aqueous Ge-Si scission with HF as the etching species (GeH(SiH3)(OH)-SiH3 cluster for SiGe), 3 additional explicit H₂O, etchant at 1 mol L⁻¹, associative reaction path by ωB97M-V/SMD//B3LYP-D4 (remark: this method missed its lab check) -> ΔG of the reactant complex vs. separated reactants (25 °C) 16.4 kJ/mol, relative Gibbs free energy of TS1 (Ge-F bond forming and 4 H transfers, 25 °C, separated reactants set to zero) 61.7 kJ/mol, Gibbs free energy change for forming the intermediate adduct from the separated reactants at 25 °C 3.3 kJ/mol, G_rel of the second TS (Ge–Si bond rupture with 2 H transfers, 25 °C, isolated reactants = 0) 156.5 kJ/mol, Gibbs free energy change from the separated reactants to the product complex at 25 °C -12.3 kJ/mol
H3O⁺-assisted hydrolytic Si–C bond rupture in aqueous medium (Si(OH)3-CH2SiH3 cluster for SiC or SiCO), no further explicit waters, etchant at 1 mol/L, direct path with no adduct by PBE0-D3(BJ)/SMD//B3LYP-D4 (remark: this method missed its lab check; with so few waters the separated reactants lie too high, so the etchant seems too reactive) -> ΔG of the reactant complex vs. separated reactants (25 °C) -12.8 kJ/mol, free energy of TS1 (H transfer) relative to isolated reactants at 25 °C 107.4 kJ/mol, G(intermediate) − G(separated reactants) with the bond still intact at 25 °C 74.8 kJ/mol, Gibbs energy of the second transition state relative to the separated reactants (Si-O forms and Si-C breaks, 25 °C) 89.7 kJ/mol, Gibbs free energy change from the separated reactants to the product complex at 25 °C -28.7 kJ/mol
scission of the Si-N bond of Si(NHSiH3)3-NH2 (a Si3N4 model cluster) by HF2⁻ in aqueous solution, 3 additional explicit H₂O, etchant at 1 mol L⁻¹, associative reaction path by LC-ωPBE-D3(BJ)/SMD//B3LYP-D4 (remark: this method missed its lab check) -> ΔG of the reactant complex vs. separated reactants (25 °C) 16.2 kJ/mol, Gibbs energy of activation Δ‡G for TS1 measured from the isolated reactants (formation of the Si-F bond, 25 °C) 40.5 kJ/mol, Gibbs free energy change for forming the intermediate adduct from the separated reactants at 25 °C -26.9 kJ/mol, free energy of the second transition state (Si–N bond breaking) relative to the isolated reactants at 25 °C 4.2 kJ/mol, Gibbs free energy change from the separated reactants to the product complex at 25 °C -39.2 kJ/mol
aqueous cleavage of the Si-O bond of SiF3-OSO2OH (a cluster model of SiO2 in sulfuric acid) by water, 3 additional explicit water molecules, pure water, associative mechanism by r²SCAN-D4/SMD//B3LYP-D4 (remark: this method missed its lab check) -> ΔG of the reactant complex vs. separated reactants (25 °C) -62.5 kJ/mol, Gibbs energy of activation Δ‡G for TS1 measured from the isolated reactants (formation of the Si-O bond, 25 °C) -50.9 kJ/mol, relative Gibbs energy of intermediate 1 (adduct, 25 °C, separated reactants = 0) -62.6 kJ/mol, Gibbs free energy of the second transition state (H transfer) relative to the separated reactants at 25 °C -53.9 kJ/mol, G(INT2, adduct) − G(separated reactants) at 25 °C -76.8 kJ/mol, relative Gibbs energy of TS3 (Si-O scission, 25 °C, separated reactants = 0) -61.5 kJ/mol
Si–O bond cleavage by aqueous F⁻ in the low-k organosilicate cluster model Si(CH3)2(OH)-OSi(OH)3, adduct-free direct pathway, 1 M etchant, 3 added explicit waters by PBE0-D3(BJ)/SMD//B3LYP-D4 (remark: this method missed its lab check) -> ΔG of the reactant complex vs. separated reactants (25 °C) -2.8 kJ/mol, relative free energy of the TS (Si-F formation and Si-O cleavage, separated reactants = 0, 25 °C) 110.4 kJ/mol, Gibbs free energy change from the separated reactants to the product complex at 25 °C 25.1 kJ/mol
F⁻ attack on B(OH)F–OSi(OH)3 with B–O bond rupture in water (molecular model of borosilicate glass), 3 additional explicit H₂O, etchant at 1 mol L⁻¹, associative reaction path by DLPNO-CCSD(T)/CBS//B3LYP-D4 plus ωB97M-V/SMD solvation (remark: this method missed its lab check) -> ΔG of the reactant complex vs. separated reactants (25 °C) -3.4 kJ/mol, Gibbs energy of activation Δ‡G for TS1 measured from the isolated reactants (formation of the B-F bond, 25 °C) 16.7 kJ/mol, Gibbs free energy change for forming the intermediate adduct from the separated reactants at 25 °C -32.8 kJ/mol, Gibbs free energy change from the separated reactants to the product complex at 25 °C -22.4 kJ/mol
Si–O bond-breaking reaction in the etching of SiO2 by aqueous OH⁻ with N(CH3)4⁺, modeled by the Si(OSiH3)(OH)2-OSiH3 cluster, 3 additional explicit water molecules, 1 M preassociated etchant, associative pathway by r²SCAN-D4/SMD//B3LYP-D4 (remark: this method missed its lab check) -> ΔG of the reactant complex vs. separated reactants (25 °C) -29.8 kJ/mol, first transition-state free energy with respect to infinitely separated reactants (silicon–oxygen bond formation and hydrogen transfer, 25 °C) 28.0 kJ/mol, Gibbs free energy change for forming the intermediate adduct from the separated reactants at 25 °C -1.5 kJ/mol, free energy of the second transition state (Si–O bond breaking) relative to the isolated reactants at 25 °C 21.1 kJ/mol, Gibbs free energy change from the separated reactants to the product complex at 25 °C -29.5 kJ/mol
the aqueous cleavage of the Si-N bond of Si(NH2)2F-NHSiH3 (a cluster model of silicon nitride) by F⁻, 1 further explicit water, etchant at 1 mol/L, associative path by r²SCAN-D4/SMD//B3LYP-D4 (remark: this method missed its lab check; with so few waters the separated reactants lie too high, so the etchant seems too reactive) -> ΔG of the reactant complex vs. separated reactants (25 °C) 7.0 kJ/mol, Gibbs energy of activation Δ‡G for TS1 measured from the isolated reactants (formation of the Si-F bond, 25 °C) 21.1 kJ/mol, Gibbs free energy change for forming the intermediate adduct from the separated reactants at 25 °C -30.2 kJ/mol, relative Gibbs energy of TS2 (Si-N cleavage and H transfer, 25 °C, separated reactants = 0) 54.4 kJ/mol, Gibbs free energy change from the separated reactants to the product complex at 25 °C -46.6 kJ/mol
hydrolytic cleavage of the zirconium–oxygen bond of the ZrO2 model compound Zr(OH)3-OZr(OH)3 by H3O⁺ in aqueous acid, extra explicit H2O: 3, etchant: 1 mol/L, reaction type: hydrolysis by ωB97M-V/C-PCM//B3LYP-D4 (remark: this method missed its lab check; includes the metal's uptake of water; the metal may hold too few waters; forms with a further bridge, which can be much lower, were left out) -> ΔG of the reactant complex vs. separated reactants (25 °C) -120.8 kJ/mol, ΔGTS relative to the free reactants for Zr–O bond scission at 25 °C -29.4 kJ/mol, Gibbs free energy change from the separated reactants to the product complex at 25 °C -109.7 kJ/mol
aqueous oxidation of the Si-Si bond of Si(OSiH3)(SiH3)2-SiH3 (a cluster model of silicon under its native oxide) by HO2⁻, 3 more waters included explicitly, 1 mol dm⁻³ etchant, oxidation proceeds stepwise by LC-ωPBE-D3(BJ)/SMD//B3LYP-D4 (remark: this method missed its lab check) -> ΔG of the reactant complex vs. separated reactants (25 °C) 21.8 kJ/mol, G_rel of the first intermediate (uncleaved bond) at 25 °C, referenced to the free reactants 20.5 kJ/mol, Gibbs energy of the second transition state relative to the separated reactants (Si-O forms and Si-O breaks, 25 °C) 29.3 kJ/mol, G(INT2, adduct) − G(separated reactants) at 25 °C 3.2 kJ/mol, Gibbs energy of the third transition state relative to the separated reactants (Si-O forms, Si-Si breaks and O-O breaks, 25 °C) 34.9 kJ/mol, Gibbs free energy change from the separated reactants to the product complex at 25 °C -513.2 kJ/mol
cleavage of the Ge–Si bond by aqueous HF2⁻ in the GeH2(OH)-SiH3 cluster model of SiGe, adduct-free direct pathway, 1 M etchant, 3 added explicit waters by r²SCAN-D4/SMD//B3LYP-D4 (remark: this method missed its lab check) -> ΔG of the reactant complex vs. separated reactants (25 °C) 16.6 kJ/mol, G_rel of the first TS (Ge-F forming, Ge-Si breaking) at 25 °C, referenced to the free reactants 138.0 kJ/mol, free energy at 25 °C of the bond-cleaved intermediate with a new group on the centre, relative to the isolated reactants 130.5 kJ/mol, G_rel of the 2nd TS (2 H transfers, T = 25 °C, zero at isolated reactants) 129.3 kJ/mol, Gibbs free energy change from the separated reactants to the product complex at 25 °C -11.6 kJ/mol
cleavage of the Si–N bond by aqueous HF2⁻ in the Si(NH2)3-N(CH3)SiH3 cluster model of SiCN, 3 additional explicit H₂O, etchant at 1 mol L⁻¹, associative reaction path by PBE0-D3(BJ)/SMD//B3LYP-D4 (remark: this method missed its lab check) -> ΔG of the reactant complex vs. separated reactants (25 °C) 13.6 kJ/mol, Gibbs energy of activation Δ‡G for TS1 measured from the isolated reactants (formation of the Si-F bond, 25 °C) 42.1 kJ/mol, relative Gibbs energy of intermediate 1 (adduct, 25 °C, separated reactants = 0) -15.8 kJ/mol, G(INT2, adduct) − G(separated reactants) at 25 °C 43.6 kJ/mol, Gibbs free energy change for forming the third intermediate (adduct) from the isolated reactants at 25 °C 5.6 kJ/mol, Gibbs free energy change at 25 °C on going from the separated reactants to transition state 4 (breaking of the Si-N bond) 19.6 kJ/mol
the aqueous cleavage of the Ge-Si bond of GeH(SiH3)F-SiH3 (a cluster model of SiGe) by OH⁻, 3 further explicit waters, etchant at 1 mol/L, associative path by LC-ωPBE-D3(BJ)/SMD//B3LYP-D4 (remark: this method missed its lab check) -> ΔG of the reactant complex vs. separated reactants (25 °C) 36.8 kJ/mol, relative Gibbs energy of intermediate 1 (adduct, 25 °C, separated reactants = 0) -5.9 kJ/mol, ΔG(IM2) relative to isolated reactants (bond cleaved, new group on central atom, T = 25 °C) 102.2 kJ/mol, Gibbs free energy of TS3 (H transfer) relative to the separated reactants at 25 °C 100.1 kJ/mol, Gibbs free energy change from the separated reactants to the product complex at 25 °C -19.7 kJ/mol
F⁻-induced Si–Si bond scission in the silicon model cluster SiH2F–SiH3 in water, 3 additional explicit H₂O, etchant at 1 mol L⁻¹, associative reaction path by r²SCAN-D4/SMD//B3LYP-D4 (remark: this method missed its lab check) -> ΔG of the reactant complex vs. separated reactants (25 °C) 23.7 kJ/mol, relative Gibbs energy of intermediate 1 (adduct, 25 °C, separated reactants = 0) 0.1 kJ/mol, relative Gibbs energy of TS2 (Si-Si cleavage, 25 °C, separated reactants = 0) 58.6 kJ/mol, ΔG(IM2) relative to isolated reactants (bond cleaved, new group on central atom, T = 25 °C) 53.0 kJ/mol, relative Gibbs energy of IM3 at 25 °C (bond broken, new group bound to the center, separated reactants = 0) 44.8 kJ/mol, ΔG‡ of TS4 measured from the separated reactants at 25 °C (step with 2 H transfers) 39.6 kJ/mol
aqueous cleavage of the Ge-Ge bond of GeH2(GeH3)-GeH3 (a cluster model of germanium) by HF with H3O⁺, 3 more waters included explicitly, 1 mol dm⁻³ etchant with its components already associated, proceeds directly with no adduct by ωB97M-V/SMD//B3LYP-D4 (remark: this method missed its lab check) -> ΔG of the reactant complex vs. separated reactants (25 °C) 28.8 kJ/mol, transition-state free energy relative to infinitely separated reactants at 25 °C (Ge–F bond forms as Ge–Ge bond breaks, with 3 H transfers) 175.6 kJ/mol, Gibbs free energy change from the separated reactants to the product complex at 25 °C 16.6 kJ/mol
the aqueous cleavage of the Si-Cl bond of SiH3-Cl by F⁻, 3 further explicit waters, etchant at 1 mol/L, associative path by LC-ωPBE-D3(BJ)/SMD//B3LYP-D4 (remark: this method missed its lab check) -> ΔG of the reactant complex vs. separated reactants (25 °C) 31.2 kJ/mol, Gibbs free energy change for forming the intermediate adduct from the separated reactants at 25 °C -17.5 kJ/mol, Gibbs free energy change from the separated reactants to the product complex at 25 °C -25.3 kJ/mol
the aqueous cleavage of the Si-O bond of Si(OH)3-OSi(OH)3 (a cluster model of SiO2) by HF with H3PO4, 3 further explicit waters, etchant at 1 mol/L, its parts already together, associative path by r²SCAN-D4/SMD//B3LYP-D4 (remark: this method missed its lab check) -> ΔG of the reactant complex vs. separated reactants (25 °C) 3.8 kJ/mol, first transition-state free energy with respect to infinitely separated reactants (silicon–fluorine bond formation and hydrogen transfer, 25 °C) 47.2 kJ/mol, relative Gibbs energy of intermediate 1 (adduct, 25 °C, separated reactants = 0) 19.8 kJ/mol, G(INT2, adduct) − G(separated reactants) at 25 °C 22.7 kJ/mol, relative Gibbs energy of TS3 (Si-O scission, 25 °C, separated reactants = 0) 31.6 kJ/mol, Gibbs free energy change from the separated reactants to the product complex at 25 °C -6.8 kJ/mol
the aqueous cleavage of the Si-O bond of Si(NHSiH3)2(OH)-OSiH3 (a cluster model of silicon oxynitride) by HF with H3O⁺, 3 further explicit waters, etchant at 1 mol/L, its parts already together, associative path by LC-ωPBE-D3(BJ)/SMD//B3LYP-D4 (remark: this method missed its lab check) -> ΔG of the reactant complex vs. separated reactants (25 °C) 14.9 kJ/mol, first transition-state free energy with respect to infinitely separated reactants (silicon–fluorine bond formation and hydrogen transfer, 25 °C) 34.4 kJ/mol, relative Gibbs energy of intermediate 1 (adduct, 25 °C, separated reactants = 0) -16.5 kJ/mol, Gibbs free energy of the second transition state (H transfer) relative to the separated reactants at 25 °C -1.0 kJ/mol, G(INT2, adduct) − G(separated reactants) at 25 °C -30.3 kJ/mol, ΔG‡ for Si-O bond formation via TS3 measured from the separated reactants at 25 °C -5.6 kJ/mol
Si-H cleavage by H2O(l) in Si(SiH3)3-H (cluster model for Si), 3 additional explicit water molecules, pure water, associative mechanism by ωB97M-V/C-PCM//B3LYP-D4 (remark: this method missed its lab check) -> ΔG of the reactant complex vs. separated reactants (25 °C) 28.5 kJ/mol, Gibbs free energy change for forming the intermediate adduct from the separated reactants at 25 °C 133.8 kJ/mol, ΔG(TS2) vs. separated reactants (Si-H breaks, 2 H transfers, 25 °C) 155.5 kJ/mol, Gibbs free energy change from the separated reactants to the product complex at 25 °C -18.9 kJ/mol
aqueous etch step in which water breaks the Si-H bond of Si(SiH3)3-H (cluster model for silicon) with the aid of HF, 3 additional explicit H₂O, etchant at 1 mol L⁻¹, associative reaction path by r²SCAN-D4/SMD//B3LYP-D4 (remark: this method missed its lab check) -> ΔG of the reactant complex vs. separated reactants (25 °C) 30.2 kJ/mol, relative Gibbs free energy of TS1 (Si-O bond forming and 2 H transfers, 25 °C, separated reactants set to zero) 122.9 kJ/mol, Gibbs free energy change for forming the intermediate adduct from the separated reactants at 25 °C 124.0 kJ/mol, Gibbs free energy change from the separated reactants to the product complex at 25 °C -14.3 kJ/mol
the aqueous cleavage of the Ti-O bond of Ti(OH)2F-OTi(OH)3 (a cluster model of TiO2) by HF2⁻, 3 further explicit waters, etchant at 1 mol/L, a path on which the metal first binds the new group by ωB97M-V/SMD//B3LYP-D4 (remark: this method missed its lab check; includes the metal's uptake of water; the metal may hold too few waters; forms with a further bridge, which can be much lower, were left out) -> ΔG of the reactant complex vs. separated reactants (25 °C) 10.3 kJ/mol, first transition-state free energy with respect to infinitely separated reactants (titanium–fluorine bond formation and hydrogen transfer, 25 °C) 15.7 kJ/mol, Gibbs energy change at 25 °C from the separated reactants to the first intermediate (bond uncleaved, metal bearing a new group other than water) -38.9 kJ/mol, free energy of the second transition state (formation of the Ti–F bond) relative to the isolated reactants at 25 °C -12.9 kJ/mol, Gibbs free energy of the second intermediate (bond intact, new non-water ligand on the metal) relative to the separated reactants at 25 °C -69.7 kJ/mol, relative Gibbs energy of TS3 (Ti-O scission, 25 °C, separated reactants = 0) -7.4 kJ/mol
reaction of Sc(OH)2(H2O)–OSc(OH)2(H2O) (model compound for Sc2O3) with HF and the H3O⁺ ion that cleaves the Sc–O linkage in water, 3 more waters included explicitly, 1 mol dm⁻³ etchant with its components already associated, metal first takes up the new ligand by ωB97M-V/SMD//B3LYP-D4 (remark: this method missed its lab check; includes the metal's uptake of water; the metal may hold too few waters; forms with a further bridge, which can be much lower, were left out) -> ΔG of the reactant complex vs. separated reactants (25 °C) -152.3 kJ/mol, Gibbs energy of activation Δ‡G for TS1 measured from the isolated reactants (formation of the Sc-F bond, 25 °C) -108.5 kJ/mol, free energy at 25 °C of the intermediate with the bond unbroken and a new non-aqua ligand on the metal centre, relative to the isolated reactants -185.4 kJ/mol, free energy of the second transition state (Sc–O bond breaking) relative to the isolated reactants at 25 °C -127.0 kJ/mol, Gibbs free energy change from the separated reactants to the product complex at 25 °C -138.9 kJ/mol
the aqueous oxidation of the Si-Si bond of Si(OH)2-Si on an edge of a ten-atom cage cut from silicon and capped with H, as on a (100) face (a cluster model of silicon) by HO2⁻, 3 further explicit waters, etchant at 1 mol/L, multistep oxidation by PBE0-D3(BJ)/SMD//B3LYP-D4 (remark: this method missed its lab check) -> ΔG of the reactant complex vs. separated reactants (25 °C) -22.4 kJ/mol, Gibbs energy of activation Δ‡G for TS1 measured from the isolated reactants (formation of the Si-O bond, 25 °C) 19.4 kJ/mol, Gibbs free energy change for forming the intermediate adduct from the separated reactants at 25 °C 6.9 kJ/mol, G(TS2) − G(separated reactants) for Si–O bond making, Si–Si and O–O bond breaking and H transfer at 25 °C 3.2 kJ/mol, Gibbs free energy change from the separated reactants to the product complex at 25 °C -513.4 kJ/mol
aqueous cleavage of the Sn-O bond of Sn(CH3)(OH)2-OSn(OH)2CH3 (a cluster model of a tin-oxo resist) by HO2⁻ (keeping its O-O bond), 1 M etchant, 3 more waters treated explicitly, bond from the metal to the incoming group forms first by PBE0-D3(BJ)/SMD//B3LYP-D4 (remark: this method missed its lab check; includes the metal's uptake of water; the metal may hold too few waters; forms with a further bridge, which can be much lower, were left out) -> ΔG of the reactant complex vs. separated reactants (25 °C) -32.6 kJ/mol, Gibbs energy of activation Δ‡G for TS1 measured from the isolated reactants (formation of the Sn-O bond, 25 °C) -21.5 kJ/mol, Gibbs energy change at 25 °C from the separated reactants to the first intermediate (bond uncleaved, metal bearing a new group other than water) -27.2 kJ/mol, G_rel of the 2nd TS (2 H transfers, T = 25 °C, zero at isolated reactants) -13.3 kJ/mol, Gibbs free energy of the second intermediate (bond intact, new non-water ligand on the metal) relative to the separated reactants at 25 °C -38.0 kJ/mol, Gibbs free energy change from the separated reactants to the product complex at 25 °C -22.1 kJ/mol
the aqueous oxidation of the Ge-Si bond of GeH(OH)2-SiH3 (a cluster model of SiGe) by HO2⁻, 3 further explicit waters, etchant at 1 mol/L, multistep oxidation by ωB97M-V/SMD//B3LYP-D4 (remark: this method missed its lab check) -> ΔG of the reactant complex vs. separated reactants (25 °C) 14.2 kJ/mol, Gibbs energy of activation Δ‡G for TS1 measured from the isolated reactants (formation of the Si-O bond, 25 °C) 21.8 kJ/mol, G(intermediate) − G(separated reactants) with the bond still intact at 25 °C 5.8 kJ/mol, Gibbs energy of the second transition state relative to the separated reactants (Ge-O forms, Ge-Si breaks and O-O breaks, 25 °C) 30.1 kJ/mol, Gibbs free energy change from the separated reactants to the product complex at 25 °C -462.9 kJ/mol
aqueous cleavage of the Si-Cl bond of Si(SiH3)3-Cl (a cluster model of silicon after a halogen's etch) by HO2⁻ (keeping its O-O bond), 3 additional explicit H₂O, etchant at 1 mol L⁻¹, associative reaction path by PBE0-D3(BJ)/SMD//B3LYP-D4 (remark: this method missed its lab check) -> ΔG of the reactant complex vs. separated reactants (25 °C) 40.4 kJ/mol, Gibbs free energy change for forming the intermediate adduct from the separated reactants at 25 °C 15.5 kJ/mol, relative Gibbs energy of TS2 (Si-Cl cleavage and H transfer, 25 °C, separated reactants = 0) 22.8 kJ/mol, Gibbs free energy change from the separated reactants to the product complex at 25 °C -53.0 kJ/mol
the aqueous cleavage of the Si-Si bond of SiH2(OH)-SiH3 (a cluster model of silicon) by HF2⁻, 3 further explicit waters, etchant at 1 mol/L, associative path by ωB97M-V/C-PCM//B3LYP-D4 (remark: this method missed its lab check) -> ΔG of the reactant complex vs. separated reactants (25 °C) 23.4 kJ/mol, Gibbs energy of activation Δ‡G for TS1 measured from the isolated reactants (formation of the Si-F bond, 25 °C) 50.6 kJ/mol, relative Gibbs energy of intermediate 1 (adduct, 25 °C, separated reactants = 0) 27.1 kJ/mol, relative Gibbs energy of TS2 (Si-Si cleavage, 25 °C, separated reactants = 0) 59.2 kJ/mol, ΔG(IM2) relative to isolated reactants (bond cleaved, new group on central atom, T = 25 °C) 49.3 kJ/mol, Gibbs free energy of TS3 (H transfer) relative to the separated reactants at 25 °C 50.4 kJ/mol
aqueous cleavage of the Si-Br bond of Si(SiH3)3-Br (a cluster model of silicon after a halogen's etch) by water (helped by F⁻), 3 additional explicit H₂O, etchant at 1 mol L⁻¹, associative reaction path by ωB97M-V/C-PCM//B3LYP-D4 (remark: this method missed its lab check) -> ΔG of the reactant complex vs. separated reactants (25 °C) 31.8 kJ/mol, Gibbs free energy change for forming the intermediate adduct from the separated reactants at 25 °C -4.8 kJ/mol, Gibbs free energy change from the separated reactants to the product complex at 25 °C -38.2 kJ/mol
In–P oxidation by Cl2(aq) in InP modeled as the In(OH)2(H2O)-PH2 cluster, 3 more waters included explicitly, 1 mol dm⁻³ etchant, oxidation proceeds stepwise by PBE0-D3(BJ)/SMD//B3LYP-D4 (remark: this method missed its lab check; includes the metal's uptake of water; the metal may hold too few waters) -> ΔG of the reactant complex vs. separated reactants (25 °C) -2.1 kJ/mol, Gibbs energy of the intermediate relative to the separated reactants (with the bond whole and no new group other than water on the metal after the oxidant has split, 25 °C) -226.9 kJ/mol, free energy of the second transition state (In–P bond breaking) relative to the isolated reactants at 25 °C -219.3 kJ/mol, Gibbs free energy change from the separated reactants to the product complex at 25 °C -349.7 kJ/mol
Si-Ge bond breaking by F⁻(aq) in SiGe modeled as a SiH2(GeH3)-GeH3 cluster, 3 additional explicit H₂O, etchant at 1 mol L⁻¹, associative reaction path by r²SCAN-D4/SMD//B3LYP-D4 (remark: this method missed its lab check) -> ΔG of the reactant complex vs. separated reactants (25 °C) 34.0 kJ/mol, Gibbs energy of activation Δ‡G for TS1 measured from the isolated reactants (formation of the Si-F bond, 25 °C) 55.0 kJ/mol, relative Gibbs energy of intermediate 1 (adduct, 25 °C, separated reactants = 0) 47.3 kJ/mol, ΔG(IM2) relative to isolated reactants (bond cleaved, new group on central atom, T = 25 °C) 73.6 kJ/mol, relative Gibbs energy of IM3 at 25 °C (bond broken, new group bound to the center, separated reactants = 0) 70.3 kJ/mol, ΔG(TS4) vs. separated reactants (H transfer, 25 °C) 73.0 kJ/mol
silicon nitride Si-N scission by HF2⁻ with NH4⁺ (aqueous, cluster model Si(NH2)2(OH)-NHSiH3), 3 additional explicit water molecules, 1 M preassociated etchant, associative pathway by ωB97M-V/C-PCM//B3LYP-D4 (remark: this method missed its lab check) -> ΔG of the reactant complex vs. separated reactants (25 °C) 8.9 kJ/mol, Gibbs energy of activation Δ‡G for TS1 measured from the isolated reactants (formation of the Si-F bond, 25 °C) 34.5 kJ/mol, relative Gibbs energy of intermediate 1 (adduct, 25 °C, separated reactants = 0) -26.6 kJ/mol, Gibbs free energy of the second transition state (H transfer) relative to the separated reactants at 25 °C -8.6 kJ/mol, G(INT2, adduct) − G(separated reactants) at 25 °C -16.8 kJ/mol, ΔG‡ for Si-F bond formation via TS3 measured from the separated reactants at 25 °C 22.8 kJ/mol
Si-Ge oxidation reaction of Si(GeH3)2F-GeH3 (a molecular model of SiGe) with aqueous peroxyacetic acid, 3 more waters included explicitly, 1 mol dm⁻³ etchant, oxidation proceeds stepwise by PBE0-D3(BJ)/SMD//B3LYP-D4 (remark: this method missed its lab check) -> ΔG of the reactant complex vs. separated reactants (25 °C) 24.9 kJ/mol, Gibbs free energy change for forming the intermediate adduct from the separated reactants at 25 °C 48.7 kJ/mol, Gibbs energy of the second transition state relative to the separated reactants (Ge-O forms, Si-Ge breaks, O-O breaks and 2 H transfers, 25 °C) 69.4 kJ/mol, Gibbs free energy change from the separated reactants to the product complex at 25 °C -411.9 kJ/mol